Task: estimate the r²SCAN result for Fe6AsP2 (space group P-6, hexagonal) (remark: doubtful: it includes the strain energy of another functional's geometry).
Answer: excess enthalpy over a mechanical mixture of P-62m Fe2P and P-62m Fe2As -2.730 meV/atom